Calculated properties

Zr$_{2}$Hf$_{2}$CoIrSi$_{4}$ in C222, lattice parameters set to Zr$_{2}$Ta$_{2}$CoIrSi$_{4}$ values | HSE12s | computed band gap: 0.00 eV
Li$_{2}$HgSnSeTe$_{3}$ in Cm | HSE06 | volume: 31.0 Å^3/atom